Computed values

low-density non-crystalline InGaZnO$_{4}$ (mass density 5.24 g/cm³), O atom (bonded to 2 Ga and 1 Zn; 3.45 Å from the defect) at interstitial H (charge +1; as a hydroxyl; nearest metals Zn at 2.5 Å, In at 2.7 Å, Zn at 3.0 Å, Zn at 3.1 Å and Ga at 3.4 Å) by LAK on r²SCAN geometries (remark: such values missed their lab check; a learned potential made the glass; includes a lasting rearrangement of the glass; the sign means little, as η is near 1) => electric quadrupole coupling constant C_Q of the O-17 nucleus -4.62 MHz
Nb(CH$_{3}$)$_{3}$Cl$_{2}$ + BH$_{3}$ → NbH(CH$_{3}$)$_{2}$Cl$_{2}$ + BH$_{2}$CH$_{3}$ (gas-phase ligand exchange) by ωB97M-V//ωB97X-D3(BJ) (remark: not checked against measurements) => enthalpy change of the reaction at 298 K -25.3 kJ mol⁻¹, reaction Gibbs energy Δ$_{r}$G at 100 °C and 1 bar -36.4 kJ mol⁻¹, reaction Gibbs energy Δ$_{r}$G at 200 °C and 1 bar -39.7 kJ mol⁻¹, reaction Gibbs energy Δ$_{r}$G at 300 °C and 1 bar -43.0 kJ mol⁻¹, reaction Gibbs energy Δ$_{r}$G at 400 °C and 1 bar -46.3 kJ mol⁻¹
single Au adatom at a densely packed step edge of V(110) by transition-state theory on PBEsol (remark: the same calculation in r2SCAN+rVV10 missed its lab check on barriers; a lower route may have been missed; the prefactor is assumed, and may be tenfold off) => interlayer mass-transport rate per path, exchange mechanism, downward, at 25 °C 45000 s⁻¹, interlayer mass-transport rate per path, exchange mechanism, downward, at 100 °C 1.4e+06 s⁻¹, interlayer mass-transport rate per path, exchange mechanism, downward, at 250 °C 6.6e+07 s⁻¹, interlayer mass-transport rate per path, exchange mechanism, downward, at 400 °C 5.7e+08 s⁻¹
the reaction Ru(tmm)(CO)3(g) + AlH(CH3)2(g) → RuAl(s) + 2 CH3CCH(g) + 3 CO(g) + 5/2 H2(g), tmm: trimethylenemethane by RPBE//rev-vdW-DF2 (remark: this method missed its lab check, putting depositions too far uphill) => electronic energy change of the reaction, ΔE 4.21 eV, Δ$_{r}$G at 200 °C, p$_{i}$ = 1 bar for every gas 0.13 eV, Δ$_{r}$G at 300 °C, p$_{i}$ = 1 bar for every gas -0.60 eV, Δ$_{r}$G at 400 °C, p$_{i}$ = 1 bar for every gas -1.33 eV
amorphous indium gallium oxide with an atomic In:Ga ratio of 1:2, Ga atom (bonded to 4 O; to 5 O without the defect; 3.31 Å from the defect) at an O vacancy with one H 2.3 Å away (charge -1; as H on metal; the missing O was bonded to 1 In and 3 Ga; the metals nearest to the vacant site are Ga at 1.6 Å, Ga at 1.7 Å, Ga at 2.3 Å, In at 2.7 Å and Ga at 3.3 Å) by r2SCAN meta-GGA (remark: not checked against measurements; a learned potential made the glass; metals trap two of the electrons, and in HSE06 such forms are almost never as stable as charge +1; without the cell's charged background, about 0.2 eV higher per unit of positive charge; with the core hole its sign may differ) => initial-state Ga 1s binding energy relative to the average for gallium in the defect-free film 0.10 eV, initial-state contribution to the Ga 1s binding energy shift, referenced to the same atom with no defect present 0.03 eV
amorphous In-Ga-Zn oxide (In:Ga:Zn = 2:1:2), Zn atom (bonded to 4 O at 1.90 to 2.02 Å), defect-free, quenched sample 5 by r2SCAN meta-GGA (remark: such values missed their lab check; a learned potential made the glass) => zinc-67 quadrupolar coupling C_Q 16.1 MHz, EFG asymmetry parameter η 0.60
amorphous InGaZnO_x (In/Ga/Zn molar ratio 1/3/2), Zn atom (neighbours O at 1.91, 1.93 and 2.02 Å; H at 1.82 Å; nearest metal Zn at 3.00 Å; 1.82 Å from the defect) at interstitial H (charge -1; as H on metal; nearest metals Zn at 1.8 Å, In at 2.0 Å, Zn at 2.0 Å, Ga at 3.1 Å and Zn at 3.6 Å) by r²SCAN ΔSCF (remark: not checked against measurements; a learned potential made the glass; usually not the lowest form at this charge; includes a lasting rearrangement of the glass; without the cell's charged background, about 0.2 eV higher per unit of positive charge) => Zn 2p XPS binding energy shift vs. the mean over Zn atoms in the defect-free film 0.12 eV
amorphous indium gallium oxide with an atomic In:Ga ratio of 2:1, In atom (with a share of the trapped electrons; neighbours O at 2.12, 2.16, 2.24 and 2.29 Å; nearest metal In at 3.07 Å; 1.69 Å from the defect) at an O vacancy (charge 0; the missing O was bonded to 4 In; nearest metals In at 1.7 Å, In at 1.9 Å, In at 2.3 Å, In at 2.4 Å and Ga at 3.5 Å) by HSE06 on r²SCAN geometries (remark: such values missed their lab check, which had only other elements; a learned potential made the glass; it may ionize in a larger cell) => ¹¹⁵In quadrupolar coupling constant C_Q 183 MHz, EFG asymmetry parameter η 0.70
the reaction Ir(hfac)(CO)2* → Ir(CO)2* + hfac* on Ir(111) precovered with 1.2 hfac per nm², 1.61 nm² cell, hfac: hexafluoroacetylacetonate by RPBE//rev-vdW-DF2 (remark: the barrier may be too high, as the path starts above the reactants' lowest state; DFT didn't follow the whole path; the clean surface's value is doubtful; it binds differently on the clean surface) => transition-state destabilization relative to the clean surface, both energies referenced to the gas (positive = less stable) 1.55 eV
SiH$_{3}$CH$_{3}$* dissociation to CH$_{3}$* and SiH$_{3}$* on the Si-terminated NbSi$_{2}$(10-12) surface at a precoverage of 5.2 I nm⁻², 1.53 nm² surface supercell by optB88-vdW//rev-vdW-DF2 (remark: the same calculation in rev-vdW-DF2 missed its lab check on clean surfaces' barriers; the surface itself rearranges; an adsorbed state may be short-lived; the layer rearranges into a higher form than its reference, and a lower one may exist; a lower path, on which other bonds change too, may exist) => E$_{TS}$ − E$_{IS}$, with the adsorbed reactant as initial state 2.18 eV
α-cristobalite SiO2(101) with 4.9 single silanols per nm², band of the skeletal bend at C bonded to three C and Ru (2 modes per cell) at the reacting site before the step O-Ru(EtCp)* + N2H4 → O-Ru(NHNH2)* + EtCpH (earlier: Ru(EtCp)(dmpd) binds at O-H and loses dmpd as Hdmpd; dmpd = 2,4-dimethylpentadienyl), 1.6 nm² cell by rev-vdW-DF2 (remark: not checked against measurements) => IR intensity per cell with the field normal to the surface 2.0 km/mol
baddeleyite-type HfO$_{2}$, Mg–H defect pair (Mg$_{Hf}$–H$_{i}$), spin state with total moment 1 μB for defect charge 0 and 0 μB for defect charge -1 by HSE06 hybrid DFT (remark: one charge is never the lowest (negative U)) => (0/−) defect level above the top of the valence band 0.72 eV, (0/−) defect level below the bottom of the conduction band 5.00 eV
beta-Ga$_{2}$O$_{3}$, Re atom occupying a Ga lattice site (ReGa), Ga site in a shell of 6 O, mean radius 2.00 Å, charge states +2 and +1 with net moments of 2 μB and 3 μB respectively by HISS => generalized coordinate change ΔQ, charge states +2/+1 1.70 amu^½ Å, max. atomic displacement, +2/+1 0.11 Å
MoSi$_{2}$ (space group I4/mmm, no. 139), Cd diffusion by exchange with a vacancy, Si-site substitutional–vacancy pair, vacancy also on the Si site by r2SCAN meta-GGA => Bader charge on Cd in the most stable configuration 0.12 e, Cd magnetic moment in the lowest-energy configuration 0 μ_B, relaxation volume in the lowest-energy state 6.3 Å^3, d$_{min}$(Cd-Si) in the lowest-energy configuration 2.58 Å, d$_{min}$(Cd-Mo) in the lowest-energy configuration 2.67 Å
anatase TiO$_{2}$ (101) (bulk I41/amd, free-standing slab, 6 cation layers), p(2×1), clean surfaces, 2 substitutional Y at Ti sites with 1 O vacancy per 39 Å² cell, dopants in the middle of the film by r²SCAN on r²SCAN+rVV10 geometries (remark: not checked against measurements) => solution energy (taking up bixbyite Y2O3 and giving off rutile TiO2) 1.028 eV per Y, magnitude of the change in the vacuum-level step ΔE$_{vac}$ due to doping 0.18 eV
fluorinated monoclinic ZrO2(-111), with 18.0 F per nm², ligand transfer F* + SiCl(CH3)3 → Cl* + SiF(CH3)3, which hands Cl to a top Zr atom (originally bonded to 5 F and 3 O), 1.33 nm² cell by ωB97M-V//r²SCAN+rVV10 (remark: not checked against measurements; other bonds change too; the product has a lower form; the starting site has a lower form; the surface is metastable, as it has a lower form) => reaction energy ΔE = E(separated products) − E(separated reactants) 0.80 eV, desorption energy of the product molecule 1.46 eV